DFT results

Within DFT-HSE06, RuRh3 in Cmmm is found to have a bulk elastic modulus of 312 GPa.